First-principles data

| formula | space group | system | functional | remark | result |
|---|---|---|---|---|---|
| Ca2In2O5 | Ima2 | - | r²SCAN | - | mass density 5.08 g/cc; energy relative to competing phases 101 meV/atom; cohesive energy per atom 4.95 eV/atom |
| Ge23RuO48 | #5 | - | r2SCANh | - | mass density 4.30 g/cc; energy relative to competing phases 95 meV/atom |
| dihafnium nitride | #136 | dilute Ta impurity | r²SCAN | - | ΔH_sol(Ta) 0.52 eV; enthalpy of solution of Ta at saturation 0.52 eV; Ta solute misfit volume ΔV -3.3 Å3 |
| Mg2Al2S5 | #164 | - | DD-RSH-CAM | - | calculated difference between the lowest direct and fundamental band gaps (E_dir − E_g) in DD-RSH-CAM 0.23 eV |
| Zr2NiGa3 | #8 | (11-2)-oriented surface, no spin | r²SCAN | - | γ_surf 1.6 J/m^2 |
| Zr5Sn3C | #193 | (11-20)-oriented surface | r²SCAN | - | workfunction 4.4 eV |
| LaMgGeSi | I41/amd | compare: mixture | RPBE | - | V_RPBE 22.80 Å³/atom; RPBE enthalpy of formation ΔH_f at 0 K -0.602 eV/atom |
| TbPdGa | #62 | point defect H_i | r²SCAN | 4f moments left out | H–host binding energy for a single guest atom 0.18 eV; excess volume of the cell with one added H atom over the pristine cell 2.5 Å3; difference in total cell magnetic moment (with minus without one interstitial H atom) 0.00 μ_B |
| corundum-type In2O3 | R-3c | carriers: electrons | a thermal average over PBEsol's bands (fitted to HSE06's) | - | conduction-band conductivity mass m*_σ based on HSE06 band energies 0.217 m_0 |
| Ba16O15Se | #229 | - | r2SCAN0 | - | calculated band gap 4.2 eV |
| K2Ni(NO3)4 | Cc | - | r2SCAN+rVV10 | - | mass density 2.52 g/cc; energy relative to competing phases -4 meV/atom; cohesive energy per atom 4.02 eV/atom |
| Fe8Pt | #139 | (101)-oriented surface | r²SCAN | - | γ_surf 2.4 J/m^2 |